{"formula": "thermal Mo ALD on Mo(110) with molybdocene dihydride pulsed first and HCHO second", "case": "doses: 10 Pa for 2 s then 100 Pa for 10 s, with 5 s purges", "xc": "a mean-field microkinetic model on r²SCAN+rVV10//rev-vdW-DF2 (worse than guessing on published processes)", "remark": "this model missed its lab check; the model has no sink for the precursor's carbon, so any that stays limits growth; saturation is unsure, as dense layers rebuild the surface; no growth of Mo, with solid C favoured; that may be false, as this functional puts deposition too far uphill", "net Mo growth per cycle (100 °C) [atoms/nm²]": 0.00, "net Mo growth per cycle (200 °C) [atoms/nm²]": 0.00, "net Mo growth per cycle (300 °C) [atoms/nm²]": 0.00, "net Mo growth per cycle (400 °C) [atoms/nm²]": 0.00}